Calculated properties

We ran MACE-MPA-0 (machine-learned potential) on a neutral Te vacancy (site 3 of 4) in Zn3Al2Te6 (R3) (33-atom cell, from the pure elements) and found that its energy of formation is 2.83 eV.
When a neutral Ga vacancy (7-fold site) in CaPdGa11 (P-1) (26-atom cell, from the pure elements) is calculated with WC (remark: doubtful: it includes the strain energy of another functional's geometry), the energy of formation is 0.13 eV.
We ran r2SCAN+rVV10 on neutral H in an interstitial position in Ga$_2$Mg$_2$S$_5$ (No. 164) (36-atom cell, from the pure elements) (remark: doubtful: it includes the strain energy of another functional's geometry) and found that its energy of formation is 1.94 eV.
When the neutral Y vacancy (7-fold site) in GaIr$_4$Y$_4$ (No. 12) (27-atom cell, from the pure elements) is calculated with DFT-HSE06 (remark: doubtful: it includes the strain energy of another functional's geometry), the energy of formation is 3.98 eV.
When neutral Al on the Pd site in AlPdFeHf (No. 119) (32-atom cell, from the pure elements) is calculated with DFT-r2SCAN, the energy of formation is 0.98 eV.
When a neutral As interstitial in Ba2ZnNAs (P21/m) (30-atom cell, from the pure elements) is calculated with DFT-r2SCAN, the energy of formation is 1.63 eV.
When a neutral Pt vacancy (site 1 of 4) in Mg2Pt9Sn (P4/mmm) (24-atom cell, from the pure elements) is calculated with DFT-r2SCAN, the energy of formation is 0.87 eV.
We ran r2SCAN+rVV10 on the neutral O vacancy (next to 1 Mg, 2 Sn and 1 Zn) in ZnSnMg$_2$O$_4$ (No. 6) (32-atom cell, from the pure elements) and found that its energy of formation is 4.25 eV.
We ran DFT-HSE06 on the neutral Cu vacancy in Ga$_2$CuPtCa (No. 119) (25-atom cell, from the pure elements) (remark: doubtful: it includes the strain energy of another functional's geometry) and found that its energy of formation is 0.03 eV.
We ran DFT-PBEsol on the neutral C vacancy in Sc$_4$GeC$_2$Bi (No. 187) (32-atom cell, from the pure elements) and found that its energy of formation is 1.71 eV.
We ran PET-OMat-S (machine-learned potential) on the neutral Al vacancy (5-fold site) in Al$_6$PtSr (No. 123) (32-atom cell, from the pure elements) and found that its energy of formation is 1.03 eV.
We ran DFT-PBEsol on the neutral Ni vacancy (next to 6 Cu, 2 Ni and 4 Sn) in Sn$_2$Cu$_3$Ni$_3$ (No. 47) (32-atom cell, from the pure elements) and found that its energy of formation is 0.62 eV.
We ran MACE-MPA-0 (machine-learned potential) on a neutral Gd vacancy in KGdS2 (R-3m) (28-atom cell, from the pure elements) and found that its energy of formation is 8.52 eV.
When the neutral N vacancy (site 4 of 5) in GaInN$_2$ (No. 38) (32-atom cell, from the pure elements) is calculated with DFT-HSE06 (remark: doubtful: it includes the strain energy of another functional's geometry), the energy of formation is 3.05 eV.
We ran SCAN+rVV10 on neutral Cu in an interstitial position in AgCs$_2$As (No. 63) (32-atom cell, from the pure elements) (remark: doubtful: it includes the strain energy of another functional's geometry) and found that its energy of formation is 1.84 eV.
We ran r2SCAN+rVV10 on the neutral vanadium vacancy (6-fold site) in V$_{11}$Ti$_2$ (No. 166) (52-atom cell, V-rich) and found that its energy of formation is 0.78 eV.
When the neutral Co vacancy in Co$_3$Rh$_3$MoTa (No. 187) (24-atom cell, from the pure elements) is calculated with DFT-HSE06 (remark: doubtful: it includes the strain energy of another functional's geometry), the energy of formation is 1.43 eV.
When the neutral Ga vacancy (4-fold site) in Ga$_2$NiRuLa (No. 129) (30-atom cell, from the pure elements) is calculated with PET-OMAD-S (machine-learned potential) (remark: doubtful: the cell's symmetry or starting geometry may have kept it from a lower structure), the energy of formation is 1.31 eV.
We ran DFT-PBEsol on the neutral Nb vacancy (next to 4 S and 2 Se) in MoNbS$_2$Se$_2$ (No. 44) (24-atom cell, from the pure elements) (remark: doubtful: it includes the strain energy of another functional's geometry) and found that its energy of formation is 5.24 eV.
When the neutral Ba vacancy in Hg$_2$Ba (No. 74) (24-atom cell, Ba-rich) is calculated with PET-OMat-S (machine-learned potential), the energy of formation is 1.84 eV.
We ran DFT-PBEsol on neutral Pd on the Ca site (16-fold site) in Ag$_2$Pd$_7$Ca$_3$ (No. 12) (36-atom cell, from the pure elements) (remark: doubtful: it relaxed to a cell whose proportions differ from the given one's by over 8%) and found that its energy of formation is 2.47 eV.
We ran DFT-r2SCAN on the neutral In vacancy in InRh$_3$Mg$_2$ (No. 65) (54-atom cell, from the pure elements) and found that its energy of formation is 4.06 eV.
When neutral Hg on the Se site (site 3 of 4) in Zn$_5$HgSe$_6$ (No. 146) (24-atom cell, from the pure elements) is calculated with DFT-HSE06 (remark: doubtful: it includes the strain energy of another functional's geometry), the energy of formation is 4.60 eV.
When the neutral Ge vacancy (5-fold site) in SnAg$_4$Ba$_2$Ge$_3$ (No. 115) (30-atom cell, from the pure elements) is calculated with SevenNet-l3i5 (machine-learned potential), the energy of formation is 0.79 eV.